formula, space group, theory, remark, E_f [eV atom⁻¹]
AlCuPdIr, No. 216, r2SCAN+rVV10, -, -0.52
InScGd2O, No. 123, PBEsol, not the ground state; doubtful, -1.51
NiNbSrAs2, No. 119, r2SCAN, -, -0.79
Mo2TiSi6, No. 21, PBEsol, -, -0.61